Simulation summary

formula & system & theory & remark & impurity segregation energy with respect to a substitutional lattice site in bulk NiSi (negative if bound) [eV] \\
\hline
Cl substituting for Si at the coincidence interface of Pnma NiSi(010) with two sheets of graphene & substituting for Si 0.8 Å from the interface plane, one solute atom per 1.13 nm², matched at 4:21 surface cells, rotated by 12.6°, graphene strained by 2.4% and 1% & r²SCAN+rVV10 & not checked against measurements; an idealized interface, with no sites tried inside the graphene; the solute relaxes over 1 Å off that site & -3.27 \\
MnP-type NiSi with Mo substituted on Si sites at the (101) twin boundary & Si substitutional site, 1.8 Å off the boundary plane, 1 solute/1.01 nm² & r2SCAN & not checked against measurements & -0.75 \\